compound & symmetry & theory & cell volume per atom [Å³ per atom] \\
\hline
VK3Cl7 & Cm, #8 & r2SCAN+U+rVV10 & 27.9 \\
Cu2YF6 & C2/m, #12 & DFT-r2SCAN & 13.5 \\